## NbRu6Al5 (Immm), (001) surface, 19.1 Å film
r2SCAN+SOC results
calculated band gap E_g: 0.00 eV

## tetragonal Ti2VIr3 (P4/mmm), (110) facet, 8.0 Å film
LDA results
calculated band gap E_g: 0.00 eV